Relaxed structures from a DFT study of interstitial Li at the Ga core of the 90° Shockley partial in GaP (F-43m)

They can include metastable forms and reference structures, such as a clean host or a free molecule. Learned potentials proposed many of the starting structures, and made any amorphous part.

The defect in the dipole's cell (Ga288LiP288, charge +1), relaxed in r2SCAN:
577
Lattice="18.8726 -18.9398 0.0166 21.1277 18.9398 -0.0294 0 0 15.4207" pbc="T T T"
Ga 21.839 -15.373 0.017
P 15.07 -13.011 0.011
P 21.746 -13.012 0.01
Ga 17.303 -12.22 0.012
Ga 23.942 -12.187 0.006
P 10.558 -9.854 0.019
P 17.276 -9.854 0.008
P 23.921 -9.839 0.003
Ga 19.508 -9.07 0.007
P 19.547 -6.706 0.006
P 26.16 -6.72 0.002
Ga 28.376 -5.965 0.021
Ga 8.262 -5.878 0.014
Ga 21.775 -5.915 0.004
P 21.901 -3.55 0.001
P 28.439 -3.597 0.016
P 34.829 -3.649 -0.007
P 8.172 -3.516 0.011
P 15.235 -3.539 -0.002
Ga 3.649 -2.753 0.014
Ga 17.506 -2.755 0.001
P 17.839 -0.406 0
Ga 1.04 0.401 0.017
P 34.077 2.715 0.004
P 20.341 2.76 -0.004
P 13.815 2.885 -0.008
Ga 16.009 3.608 0
Ga 22.581 3.563 -0.007
Ga 36.302 3.566 -0.011
P 16.076 5.949 0.006
P 22.686 5.923 -0.002
P 29.432 5.867 0.033
Ga 18.282 6.721 -0.002
Ga 24.925 6.705 0.002
Ga 31.676 6.691 0
P 11.669 9.048 -0.01
P 18.297 9.073 0.003
P 24.957 9.072 -0.002
Ga 13.877 9.81 0.027
Ga 20.506 9.867 -0.006
Ga 27.191 9.865 0.009
P 20.463 12.228 -0.01
P 27.164 12.236 -0.008
Ga 16.047 12.942 -0.006
Ga 22.677 13.02 -0.013
P 22.563 15.381 -0.023
Ga 18.119 16.149 -0.021
P 3.288 -0.4 0.072
Ga 7.59 0.401 0.063
Ga 29.416 3.477 0.089
P 13.85 12.156 0.069
Ga 30.658 -2.896 0.225
Ga 13.393 0.588 0.233
P 31.26 -0.602 0.75
Ga 11.165 0.586 1.29
P 33.325 -0.601 1.642
P 11.773 -3.427 1.791
P 10.555 2.828 1.825
P 16.319 -16.169 1.935
Ga 18.536 -15.368 1.94
P 18.426 -13.011 1.937
P 25.04 -12.981 1.916
Ga 13.912 -12.252 1.94
Ga 20.643 -12.222 1.936
P 13.91 -9.865 1.934
P 20.613 -9.863 1.932
P 27.219 -9.864 1.916
Ga 16.155 -9.068 1.938
Ga 22.827 -9.069 1.932
Ga 29.439 -9.143 1.929
P 29.431 -6.809 1.936
P 16.198 -6.695 1.94
P 22.858 -6.712 1.93
P 9.45 -6.629 1.936
Ga 18.446 -5.914 1.935
Ga 25.075 -5.94 1.927
Ga 11.71 -5.815 1.874
P 25.169 -3.577 1.922
P 4.82 -3.529 1.947
P 18.577 -3.549 1.939
Ga 33.748 -2.924 1.933
Ga 27.382 -2.824 1.937
Ga 14.129 -2.696 1.903
Ga 20.825 -2.748 1.925
P 27.709 -0.463 1.867
P 21.152 -0.395 1.905
Ga 23.415 0.406 1.856
Ga 37.746 0.412 1.894
P 4.068 2.765 1.923
P 17.047 2.761 1.926
P 23.702 2.759 1.91
Ga 32.835 3.436 1.932
Ga 25.981 3.524 1.918
Ga 6.237 3.613 1.895
Ga 19.262 3.558 1.926
Ga 12.718 3.672 1.897
P 32.792 5.84 1.919
P 19.363 5.918 1.926
P 26.057 5.898 1.924
P 12.766 5.997 1.925
Ga 8.369 6.737 1.875
Ga 14.982 6.716 1.933
Ga 21.583 6.716 1.926
P 14.985 9.058 1.95
P 21.614 9.08 1.924
P 28.335 9.068 1.937
Ga 17.188 9.843 1.932
Ga 23.839 9.873 1.924
P 17.147 12.197 1.931
P 23.81 12.239 1.918
Ga 19.344 13.001 1.919
Ga 26.037 13.045 1.922
P 19.229 15.36 1.906
Ga 21.42 16.168 1.903
P 21.098 18.529 1.907
Ga 9.439 -9.027 1.951
Ga 31.626 -6.059 2.04
Ga 7.051 -2.686 1.979
P 14.641 -0.382 1.974
Ga 4.439 0.411 1.981
Ga 16.841 0.398 1.951
Ga 28.311 6.676 1.964
P 6.728 -0.33 2.105
P 30.49 2.656 2.067
P 31.585 -3.72 2.173
Ga 29.86 0.365 2.378
P 11.315 -0.349 3.528
Ga 26.603 0.384 3.746
Ga 34.293 0.387 3.715
Ga 26.117 -9.115 3.848
P 12.815 -6.631 3.833
Ga 24.122 -2.768 3.846
Ga 10.752 -2.642 3.768
P 24.397 -0.41 3.819
P 36.589 -0.415 3.76
Ga 1.063 0.406 3.84
P 34.047 2.737 3.837
P 13.748 2.766 3.811
P 20.355 2.761 3.848
P 7.282 2.888 3.842
Ga 15.958 3.546 3.847
Ga 22.596 3.559 3.842
Ga 36.295 3.553 3.825
Ga 9.48 3.656 3.77
P 22.699 5.925 3.847
P 9.469 5.993 3.797
Ga 11.673 6.744 3.849
Ga 24.938 6.714 3.849
P 24.977 9.09 3.848
P 20.455 12.215 3.846
P 27.218 12.291 3.844
Ga 22.667 13.01 3.842
P 22.547 15.37 3.832
Ga 18.118 16.169 3.825
P 19.645 -16.174 3.865
Ga 21.849 -15.375 3.868
P 15.066 -13.023 3.862
P 21.743 -13.019 3.863
Ga 17.3 -12.228 3.862
Ga 23.946 -12.227 3.856
P 10.559 -9.864 3.871
P 17.278 -9.863 3.86
P 23.908 -9.877 3.857
Ga 19.508 -9.076 3.859
Ga 12.793 -9.026 3.853
P 26.118 -6.775 3.855
P 19.55 -6.713 3.857
Ga 28.337 -6.092 3.862
Ga 15.084 -5.874 3.865
Ga 21.775 -5.917 3.855
Ga 8.335 -5.775 3.869
P 28.33 -3.771 3.851
P 21.897 -3.556 3.85
P 34.836 -3.623 3.877
P 15.184 -3.504 3.871
P 8.356 -3.359 3.872
Ga 3.627 -2.765 3.862
Ga 17.479 -2.739 3.863
P 3.292 -0.406 3.863
P 17.839 -0.392 3.908
Ga 13.53 0.392 3.879
Ga 20.094 0.404 3.863
P 27.077 2.715 3.871
P 16.048 5.906 3.858
P 29.427 5.86 3.918
Ga 18.261 6.694 3.853
Ga 31.678 6.678 3.855
P 11.665 9.078 3.857
P 18.285 9.052 3.855
Ga 13.886 9.801 3.885
Ga 20.495 9.854 3.852
Ga 27.217 9.901 3.857
P 13.867 12.137 3.926
Ga 16.047 12.959 3.865
Ga 29.401 3.47 3.985
Ga 30.444 -2.924 4.103
Ga 7.709 0.582 4.104
P 29.878 -0.616 4.646
Ga 9.933 0.589 5.155
P 27.803 -0.607 5.513
P 33.417 -0.467 5.691
Ga 37.719 0.402 5.699
P 10.526 2.821 5.686
Ga 12.731 3.579 5.744
Ga 8.372 6.732 5.738
P 21.108 18.539 5.731
P 16.296 -16.177 5.785
Ga 18.521 -15.378 5.789
P 18.417 -13.018 5.792
P 25.039 -12.978 5.797
Ga 13.946 -12.214 5.789
Ga 20.636 -12.229 5.79
P 20.605 -9.869 5.789
P 27.221 -9.864 5.776
P 13.926 -9.841 5.777
Ga 16.169 -9.06 5.785
Ga 22.819 -9.079 5.783
Ga 29.435 -9.121 5.802
Ga 9.44 -9.033 5.799
P 29.43 -6.784 5.811
P 16.21 -6.695 5.779
P 22.846 -6.723 5.785
P 9.45 -6.636 5.794
Ga 25.063 -5.965 5.783
Ga 18.455 -5.914 5.783
Ga 11.708 -5.824 5.779
P 4.795 -3.558 5.783
P 18.587 -3.554 5.778
P 25.135 -3.611 5.782
P 11.765 -3.429 5.774
Ga 27.344 -2.916 5.762
Ga 20.833 -2.753 5.779
Ga 33.729 -2.833 5.789
Ga 7.013 -2.708 5.776
Ga 14.094 -2.681 5.821
P 21.163 -0.401 5.784
Ga 4.278 0.405 5.819
Ga 16.704 0.407 5.827
Ga 23.392 0.417 5.765
P 4.061 2.77 5.784
P 17.032 2.759 5.779
P 23.686 2.769 5.778
Ga 19.26 3.548 5.773
Ga 32.918 3.543 5.804
Ga 6.238 3.618 5.786
Ga 25.949 3.551 5.773
P 12.754 5.932 5.763
P 19.361 5.912 5.779
P 26.046 5.917 5.784
P 32.841 5.911 5.781
Ga 14.966 6.694 5.787
Ga 21.583 6.707 5.775
Ga 28.297 6.699 5.819
P 14.979 9.041 5.808
P 21.612 9.07 5.777
P 28.33 9.082 5.791
Ga 17.186 9.827 5.782
Ga 23.837 9.859 5.775
P 17.152 12.18 5.781
P 23.8 12.224 5.768
Ga 19.343 13.005 5.771
Ga 26.025 13.022 5.765
P 19.227 15.369 5.757
Ga 21.419 16.176 5.756
Ga 31.635 -6.047 5.865
P 6.467 -0.392 5.856
P 14.408 -0.329 5.924
P 30.684 2.703 5.927
P 31.603 -3.705 5.95
Ga 31.282 0.407 6.232
P 9.792 -0.374 7.419
Ga 10.412 -2.691 7.608
P 24.551 -0.408 7.632
Ga 26.855 0.388 7.583
Ga 34.53 0.373 7.572
Ga 9.497 3.632 7.624
P 19.633 -16.174 7.72
Ga 21.834 -15.371 7.717
P 15.07 -13.012 7.721
P 21.745 -13.011 7.718
Ga 17.303 -12.22 7.721
Ga 23.942 -12.189 7.712
P 10.559 -9.857 7.73
P 17.276 -9.854 7.718
P 23.921 -9.84 7.712
Ga 12.803 -9.054 7.709
Ga 19.508 -9.07 7.717
Ga 26.137 -9.074 7.703
P 12.846 -6.675 7.684
P 19.547 -6.706 7.716
P 26.159 -6.72 7.712
Ga 28.375 -5.965 7.731
Ga 8.263 -5.886 7.721
Ga 15.107 -5.904 7.709
Ga 21.776 -5.915 7.713
P 28.438 -3.597 7.727
P 34.829 -3.648 7.703
P 8.171 -3.52 7.719
P 15.238 -3.542 7.702
P 21.901 -3.55 7.711
Ga 3.64 -2.756 7.713
Ga 17.509 -2.755 7.709
Ga 24.131 -2.756 7.704
P 17.846 -0.406 7.708
P 36.734 -0.422 7.659
Ga 1.031 0.402 7.723
Ga 7.553 0.414 7.744
Ga 20.077 0.406 7.693
P 27.113 2.735 7.676
P 34.076 2.715 7.714
P 7.331 2.787 7.697
P 20.343 2.761 7.706
P 13.83 2.903 7.699
Ga 16.025 3.616 7.708
Ga 22.583 3.563 7.703
Ga 36.302 3.566 7.698
P 22.686 5.923 7.708
P 29.432 5.866 7.744
P 9.463 5.969 7.661
P 16.08 5.955 7.715
Ga 11.675 6.713 7.687
Ga 18.286 6.724 7.708
Ga 24.926 6.704 7.712
Ga 31.677 6.689 7.71
P 11.669 9.05 7.7
P 18.298 9.075 7.713
P 24.956 9.071 7.708
Ga 13.878 9.811 7.736
Ga 20.507 9.867 7.704
Ga 27.192 9.862 7.719
P 20.462 12.228 7.7
P 27.163 12.233 7.701
Ga 16.047 12.943 7.704
Ga 22.675 13.018 7.696
P 22.556 15.379 7.686
Ga 18.119 16.149 7.689
P 3.28 -0.402 7.771
Ga 29.416 3.476 7.799
P 13.85 12.157 7.779
Ga 30.658 -2.896 7.935
Ga 13.469 0.601 7.919
P 31.26 -0.602 8.46
Ga 11.26 0.637 8.952
P 33.326 -0.601 9.352
P 11.788 -3.439 9.495
P 10.564 2.839 9.536
P 16.318 -16.169 9.645
Ga 18.534 -15.367 9.65
P 18.425 -13.01 9.647
P 25.039 -12.979 9.626
Ga 20.642 -12.221 9.645
P 13.91 -9.866 9.643
P 20.612 -9.862 9.642
P 27.218 -9.861 9.627
Ga 16.156 -9.069 9.648
Ga 22.826 -9.069 9.642
Ga 29.439 -9.142 9.639
P 29.431 -6.808 9.646
P 16.199 -6.696 9.65
P 22.858 -6.712 9.64
P 9.454 -6.631 9.643
Ga 18.447 -5.914 9.645
Ga 25.075 -5.939 9.637
Ga 11.718 -5.83 9.582
P 25.169 -3.577 9.632
P 18.578 -3.549 9.648
Ga 33.748 -2.924 9.643
Ga 27.382 -2.824 9.647
Ga 14.145 -2.703 9.61
Ga 20.826 -2.748 9.635
P 27.709 -0.463 9.578
P 21.152 -0.395 9.617
Ga 23.416 0.407 9.567
Ga 37.744 0.412 9.604
P 4.06 2.778 9.633
P 17.052 2.763 9.637
P 23.702 2.76 9.621
Ga 32.835 3.436 9.642
Ga 25.981 3.524 9.629
Ga 6.231 3.617 9.601
Ga 19.267 3.559 9.637
Ga 12.729 3.685 9.605
P 32.792 5.84 9.63
P 19.365 5.919 9.637
P 26.057 5.898 9.635
P 12.768 6.006 9.634
Ga 8.367 6.742 9.584
Ga 14.986 6.72 9.643
Ga 21.584 6.716 9.636
P 21.614 9.079 9.635
P 28.336 9.068 9.647
Ga 17.189 9.845 9.642
Ga 23.839 9.87 9.635
P 17.147 12.198 9.642
P 23.806 12.236 9.629
Ga 19.344 13.001 9.63
Ga 26.034 13.031 9.632
P 19.228 15.36 9.617
Ga 21.418 16.169 9.614
P 21.097 18.53 9.616
Ga 13.913 -12.252 9.65
Ga 9.44 -9.03 9.661
P 4.79 -3.541 9.658
Ga 7.003 -2.723 9.676
P 14.661 -0.387 9.681
Ga 4.381 0.428 9.688
Ga 16.86 0.401 9.662
Ga 28.311 6.675 9.675
P 14.986 9.061 9.66
Ga 31.626 -6.059 9.75
P 6.683 -0.332 9.811
P 30.49 2.656 9.777
P 31.585 -3.72 9.883
Li 9.166 -0.731 10.024
Ga 29.86 0.365 10.089
P 11.347 -0.36 11.236
Ga 34.293 0.387 11.426
P 12.818 -6.635 11.545
Ga 10.821 -2.686 11.504
P 24.397 -0.409 11.531
P 36.589 -0.415 11.471
Ga 26.603 0.384 11.457
P 34.047 2.737 11.548
P 13.751 2.778 11.522
Ga 36.295 3.554 11.536
Ga 9.482 3.663 11.483
P 9.468 5.998 11.506
P 22.542 15.369 11.545
Ga 18.118 16.169 11.536
P 19.641 -16.173 11.576
Ga 21.843 -15.369 11.585
P 15.066 -13.023 11.573
P 21.741 -13.016 11.574
Ga 17.3 -12.228 11.573
Ga 23.945 -12.225 11.568
P 10.56 -9.864 11.583
P 17.278 -9.863 11.571
P 23.908 -9.875 11.567
Ga 19.508 -9.076 11.57
Ga 26.116 -9.113 11.559
Ga 12.795 -9.029 11.564
P 26.118 -6.774 11.565
P 19.55 -6.713 11.568
Ga 28.337 -6.092 11.573
Ga 15.087 -5.876 11.576
Ga 21.775 -5.917 11.566
Ga 8.343 -5.774 11.573
P 28.33 -3.77 11.562
P 21.897 -3.556 11.561
P 34.836 -3.623 11.588
P 15.189 -3.504 11.584
P 8.361 -3.337 11.574
Ga 3.619 -2.764 11.584
Ga 24.122 -2.768 11.556
Ga 17.483 -2.739 11.574
P 3.285 -0.405 11.582
P 17.84 -0.391 11.625
Ga 1.055 0.407 11.553
Ga 13.576 0.409 11.586
Ga 20.096 0.405 11.576
P 27.077 2.715 11.582
P 20.356 2.762 11.561
P 7.277 2.908 11.555
Ga 15.965 3.55 11.559
Ga 22.597 3.559 11.553
P 16.049 5.908 11.569
P 22.7 5.926 11.558
P 29.427 5.86 11.629
Ga 11.674 6.746 11.561
Ga 18.262 6.695 11.564
Ga 24.94 6.716 11.56
Ga 31.678 6.678 11.566
P 11.665 9.079 11.568
P 18.286 9.053 11.566
P 24.979 9.092 11.558
Ga 13.886 9.802 11.596
Ga 20.495 9.854 11.563
Ga 27.22 9.903 11.568
P 13.867 12.137 11.636
P 20.454 12.215 11.557
P 27.222 12.297 11.555
Ga 16.047 12.959 11.576
Ga 22.666 13.009 11.555
Ga 29.401 3.47 11.696
Ga 30.445 -2.924 11.813
Ga 7.665 0.619 11.86
P 29.878 -0.615 12.357
Ga 9.951 0.57 12.873
P 27.804 -0.607 13.224
P 33.418 -0.466 13.402
Ga 37.72 0.402 13.411
P 10.518 2.817 13.387
P 21.109 18.54 13.447
P 16.296 -16.176 13.496
Ga 18.521 -15.378 13.503
P 18.417 -13.018 13.503
P 25.038 -12.973 13.51
Ga 13.946 -12.214 13.501
Ga 20.636 -12.229 13.504
P 20.605 -9.869 13.5
P 27.221 -9.862 13.487
P 13.926 -9.841 13.49
Ga 16.169 -9.06 13.497
Ga 22.819 -9.078 13.494
Ga 29.436 -9.12 13.514
Ga 9.439 -9.029 13.508
P 29.43 -6.784 13.521
P 16.21 -6.695 13.491
P 22.846 -6.723 13.495
P 9.449 -6.629 13.505
Ga 25.063 -5.965 13.494
Ga 18.456 -5.914 13.495
Ga 11.712 -5.832 13.493
P 4.799 -3.553 13.495
P 18.587 -3.554 13.491
P 25.135 -3.611 13.492
P 11.777 -3.437 13.516
Ga 27.344 -2.916 13.472
Ga 20.833 -2.753 13.491
Ga 33.729 -2.833 13.5
Ga 7.016 -2.695 13.495
Ga 14.102 -2.677 13.534
P 21.162 -0.401 13.497
Ga 4.273 0.41 13.539
Ga 16.693 0.407 13.543
Ga 23.392 0.417 13.477
P 4.059 2.774 13.496
P 17.029 2.758 13.493
P 23.686 2.769 13.489
Ga 19.257 3.548 13.485
Ga 32.918 3.543 13.515
Ga 6.234 3.624 13.51
Ga 12.726 3.574 13.461
Ga 25.949 3.552 13.484
P 12.752 5.928 13.474
P 19.36 5.912 13.49
P 26.046 5.918 13.495
P 32.841 5.911 13.491
Ga 8.372 6.734 13.451
Ga 14.964 6.691 13.5
Ga 21.582 6.707 13.486
Ga 28.298 6.701 13.53
P 14.979 9.039 13.519
P 21.612 9.071 13.487
P 28.33 9.084 13.503
Ga 17.185 9.826 13.494
Ga 23.838 9.861 13.486
P 17.152 12.179 13.492
P 23.803 12.226 13.479
Ga 19.343 13.005 13.483
Ga 26.028 13.026 13.478
P 19.227 15.369 13.469
Ga 21.42 16.176 13.472
Ga 31.635 -6.047 13.576
P 6.461 -0.382 13.591
P 14.39 -0.324 13.649
P 30.684 2.703 13.637
P 31.603 -3.705 13.661
Ga 31.282 0.408 13.942
P 9.787 -0.376 15.08
Ga 10.397 -2.668 15.337
P 24.551 -0.408 15.342
Ga 26.855 0.388 15.293
Ga 34.531 0.373 15.282
Ga 9.493 3.627 15.337
P 19.635 -16.175 15.432
Ga 12.803 -9.052 15.421
Ga 26.138 -9.075 15.414
P 12.845 -6.674 15.402
Ga 15.105 -5.901 15.421
Ga 24.131 -2.756 15.414
P 36.734 -0.422 15.37
Ga 20.072 0.406 15.404
P 27.114 2.735 15.386
P 7.331 2.78 15.409
P 9.464 5.966 15.37
Ga 11.675 6.711 15.4
